Computed values

formula  symmetry  system  functional  remark  result
Rh  No. 225  (112) surface, unreconstructed (111) vicinal  GGA-PBEsol  not checked against measurements  surface energy 2.83 J/m2
amorphous HfO2 with 6.7 OH/nm²  -  reaction O-H* + HfCp2Cl2 → O-Hf(C5H5)Cl2* + CpH (HfCp2Cl2 = dichlorobis(cyclopentadienyl)hafnium) at a full inhibitor layer of butanethiol (bound by BuSH + OH* → C4H9S* + H2O; 3.3 per nm²), surface cell area 1.19 nm², p = 10 Pa  transition-state theory on HSE06-D3(BJ)//r²SCAN+rVV10  not checked against measurements; a surface atom is drawn up, over an unknown barrier; from a constrained structure, not a true saddle; one patch of a glass that a learned potential made; with estimated vibrations  log10 of the net rate per site in s⁻¹, ignoring competing reactions (150 °C) -19.4; log10 of the net rate per site in s⁻¹, ignoring competing reactions (250 °C) -16.1; log10 of the net rate per site in s⁻¹, ignoring competing reactions (350 °C) -13.9
Ga1 P1  -  V_P, charge -2, spin 1/2, about C2 symmetry, nucleus: P with 4 Ga at 2.35 to 2.56 Å, 2.56 Å from the atom with the most spin, mean of 2 alike  r²SCAN on HSE06 geometries  this charge is never the stable one  net spin on the atom (in its Voronoi cell) 0.055 electrons
a 3-atom Rh cluster on α-cristobalite SiO2(101) with 4.9 Si-H per nm²  -  lowest form found, including any reaction with the surface  rev-vdW-DF2  the same calculation in r2SCAN+rVV10 missed its lab check; it reacts with the surface, and a lower structure may well be missing  binding energy per atom against isolated adatoms (positive if bound) 1.16 eV; energy per atom relative to the bulk metal 2.18 eV; binding energy per atom against free atoms (positive if bound) 3.94 eV
reaction AlH3I* + Cu* → AlH2I* + CuH* on Cu(111)  -  -  harmonic transition-state theory on r²SCAN+rVV10//rev-vdW-DF2  the same calculation in rev-vdW-DF2 missed its lab check on barriers  log10 of the backward rate constant in s⁻¹ (300 °C, per site at unit coverages) 11.1
gas-phase insertion reaction of SiH2 with Al(CH3)2Cl giving Al(SiH2CH3)(CH3)Cl  -  -  ωB97X-D3(BJ)  -  Hirshfeld charge on the Al in the product 0.47 e; Hirshfeld charge on the Si in the product 0.15 e
decomposition of adsorbed CH3OH to adsorbed CH3 and adsorbed OH on Mo(110) with 7.1 preadsorbed F atoms per nm²  -  lateral cell area: 1.12 nm²  rev-vdW-DF2  not checked against measurements; the layer rearranges into a higher form than its reference, and a lower one may exist  reaction energy (each species adsorbed separately) -1.22 eV
IrAl  Pm-3m  free-standing 0.44 nm diameter [111] nanowire, 6 atoms per repeat, as Al3Ir3  RPBE on rescaled r²SCAN geometries  this method missed its lab check on elements' work functions  work function 4.63 eV
amorphous Si40C44H60 (SiC:H, [H] = 42 at.%)  -  one triplet O2 molecule  transition-state theory on rev-vdW-DF2 on r²SCAN+rVV10 geometries  not checked against measurements; the glass is a bond-switching model; the search can miss sites where the gas takes an electron or reacts; uncertain by an order of magnitude or more; a real film may be far more permeable; in some cells the gas is partly an ion, which semilocal DFT favours, or another electronic state may be lower  log10 of the permeability in mol/(m s Pa) (dilute gas, 25 °C, median over 5 cells) -41.3; log10 of the permeability in mol/(m s Pa) (dilute gas, 200 °C, median over 5 cells) -31.8; log10 of the permeability in mol/(m s Pa) (dilute gas, 400 °C, median over 5 cells) -26.9
neutral Br atom interacting with a neutral Sb atom in vacuum  -  pair potential normalized to the Coulomb repulsion of the bare nuclei, lowest electronic state obtained  scalar-relativistic r²SCAN  not checked against measurements  screening function (0.7 Å apart) 0.0243; screening function (0.8 Å apart) 0.0169; screening function (0.9 Å apart) 0.0117; screening function (1 Å apart) 0.00824; screening function (1.1 Å apart) 0.00593; screening function (1.2 Å apart) 0.00431
3C-SiC  F-43m  N migration by the vacancy mechanism, path: the lowest for long-range travel, on Si's site, paired with a vacancy of Si, charge -1  r2SCAN meta-GGA  a rival form or path lies close; not checked against measurements  migration volume (positive if pressure raises the barrier) 9.2 Å³; slope of the migration barrier with tensile biaxial strain in the (001) plane (minimum over orientations) -238 meV/%; slope of the migration barrier with tensile biaxial strain in the (001) plane (maximum over orientations) -88 meV/%; slope of the migration barrier with tensile strain under uniaxial stress along [110] (minimum over orientations) -245 meV/%; slope of the migration barrier with tensile strain under uniaxial stress along [110] (maximum over orientations) 151 meV/%
fluorinated monoclinic ZrO2(-111), with 18.0 F per nm²  -  etch step *ZrF5 + *O + HF(g) + HF(g) → *ZrF5-F + *O-H + HF(g) (HF splitting its H-F bond over ZrF5 and O, with a second HF as the proton's relay), 1.33 nm² slab model  rev-vdW-DF2//r²SCAN+rVV10  not checked against measurements; a higher saddle may lie on the way; other bonds change too; the barrier may be largely the molecule's release from another site; the product isn't quite the equation's; the saddle covers only a later part of the step; the saddle covers only part of the step; the surface is metastable, as it has a lower form  reverse barrier (from the adsorbed products) 0.72 eV
the gas-phase reaction SiMe3(NEt2) + HF → SiMe2F(NEt2) + CH4  -  -  transition-state theory on r²SCAN-D4//PBE0-D3(BJ)  not checked against measurements; the barrier from the reactants' complex may be much higher  log10 of the rate per molecule in s⁻¹ under 100 Pa of the co-reactant (200 °C) -10.8; log10 of the rate per molecule in s⁻¹ under 100 Pa of the co-reactant (300 °C) -8.6; log10 of the rate per molecule in s⁻¹ under 100 Pa of the co-reactant (400 °C) -7.0
aqueous [In(C6H15NO3)(H2O)3]³⁺  -  capped octahedral, singlet, ligand bound by 3 alcohol OH and 1 amine N, protonated at coordinated alcohol O ×3; ligand, in any protonation state: triethanolamine  B3LYP-D4/C-PCM with 12 explicit outer waters  -  mean bond length from In to the ligand's alcohol OH 2.251 Å; mean bond length from In to the ligand's amine N 2.416 Å; mean bond length from In to water 2.234 Å; number of hydrogen bonds donated to the outer waters 9; number of hydrogen bonds accepted from the outer waters 1
ZnMe2 adsorbed on bare Si(100), with buckled dimers (p(2×2))  -  coverage 0.85 per nm², reacted: split into ZnCH3 (on Si) and CH3 (on Si), 1 Zn-C bond opened  ωB97M-V//r²SCAN+rVV10  the same calculation in r2SCAN+rVV10 missed its lab check  reactive adsorption energy from the gas (negative if exothermic) -2.92 eV
wurtzite GaN  P63mc  Cu on Ga's site, net spin 1 μB at charge -1 and 0 μB at charge -2  HSE06 + one-dimensional multiphonon theory  other routes probably dominate; such values missed their lab check badly, and real capture can be far faster  direct multiphonon capture cross-section at 300 K (electron capture at charge -1) 3.1e-19 cm²; direct multiphonon capture cross-section at 150 K (electron capture at charge -1) 1.3e-19 cm²; direct multiphonon capture cross-section at 450 K (electron capture at charge -1) 4.3e-19 cm²; direct multiphonon capture coefficient at 300 K (electron capture at charge -1) 8.2e-12 cm³/s; activation energy of the capture cross-section near 300 K (electron capture at charge -1) 0.02 eV
rutile TiO2 with 1 Al for Ti and 1 F for O in 8 formula units  -  lowest arrangement found, (110) film clamped to the lattice of RuO2, space group Cm, the ideal rutile cell's axes a ≤ b, single domain at 0 K and fixed strain  r²SCAN+rVV10 with PBEsol's Born charges and ε∞  this method missed its lab check; the cell is polar, so this may be a frozen ferroelectric's response; undoped rutile TiO2 comes out much too soft  mean static permittivity 117; static permittivity normal to the film 138; static permittivity along a 105; static permittivity along b 105; static permittivity along c 141
a-Si3N4 slab terminated by NH2 (4.3 nm⁻²) and NH (4.3 nm⁻²)  -  reaction RuO4 → RuO4* (in which the surface's Si-N bond parts) at a full inhibitor layer of hexafluoroacetylacetone (enol) (bound by Hhfac + NH2* → C5HO2F6* + NH3; 1.7 per nm²), surface cell area 1.16 nm², p = 10 Pa  transition-state theory on rev-vdW-DF2//r²SCAN+rVV10  not checked against measurements; a structure isn't fully relaxed; from a constrained structure, not a true saddle; its edge-sharing tetrahedra may be unusually reactive; one patch of a glass that a learned potential made; the slab has a lower form; with estimated vibrations  log10 of the rate constant of the reaction from the adsorbed state in s⁻¹ (250 °C) -17.3
GaS monolayer, free-standing, with one top-side S point vacancy and one Ta atom  -  -  RPBE on r²SCAN+rVV10 geometries  the same calculation in r2SCAN+rVV10 missed its lab check  binding energy (at its deepest site, against the free atom, positive if bound) 5.42 eV; energy relative to an adatom on the pristine sheet (at its deepest site) -3.05 eV
splitting of adsorbed CO2 into adsorbed CO and one O adatom on the Si-terminated (112) face of tetragonal MoSi2 precovered with oxygen at an areal density of 12.1 atoms/nm²  -  lateral cell area: 1.24 nm²  rev-vdW-DF2  the layer has a lower arrangement that the search missed; the barrier may be too high, as the path starts above the reactants' lowest state; the surface itself rearranges; the layer rearranges into a higher form than its reference, and a lower one may exist; may include a further rebuilding of the surface  O-C distance in the transition state (breaking bond) 2.57 Å; magnitude of the transition state's imaginary frequency (rigid slab) 83 cm-1; net Bader charge on the adsorbate in the transition state -1.41 e; zero-point correction to the forward barrier -0.08 eV
gas-phase dissociative electron attachment e⁻ + AsPhCl2 → AsCl2 + Ph⁻  -  -  B2GP-PLYP-D3(BJ)//ωB97X-D3(BJ)  not checked against measurements  thermochemical threshold energy at 0 K 2.11 eV
OH-terminated α-Al2O3(0001) with 15.3 bridging OH nm⁻²  -  band of the antisymmetric deformation of CH3 bonded to O (6 modes per cell) at the reacting site after the step O-H* + Hf(OMe)4 → O-Hf(OMe)3* + MeOH, A_cell = 1.4 nm²  r²SCAN+rVV10  such values missed their lab check in r2SCAN+rVV10; the product may have lower forms  harmonic wavenumber of the band's lowest mode 1482 cm-1; harmonic wavenumber of the band's highest mode 1492 cm-1
gaseous Cu(vtms)  -  name: (vinyltrimethylsilane)copper  PBE0-D3(BJ)//ωB97X-D3(BJ)  not checked against measurements  vertical ionization energy 5.95 eV; adiabatic ionization energy (the cation is rearranged) 5.41 eV; vertical electron affinity 0.33 eV; adiabatic electron affinity (the anion is in loosely held pieces) 0.97 eV; anion vertical detachment energy (the anion is in loosely held pieces) 1.29 eV
(0001) face of ruthenium with 25% of its hcp hollows filled by oxygen in a 2×2 superstructure  -  surface Ru atom (bonded to O and 9 Ru, and to Cl of the adsorbate; 1.1 Å below the adsorbate-free surface's top heavy atom; one of 2 alike) beside reacted MoO2Cl2 (split into ClMoO2 (on O and Ru) and Cl (on Ru)), adsorption density 0.99 nm⁻²  r²SCAN+rVV10  other products may be lower  bond length Ru-O 2.02 Å; shortest bond length Ru-Ru 2.58 Å; longest bond length Ru-Ru 2.84 Å; bond length Ru-Cl (to the adsorbate) 2.44 Å